First-principles data

According to WC, an In2GaP3(010) slab (Imm2) (film thickness 6.1 Å) has an ionization potential of 5.05 eV.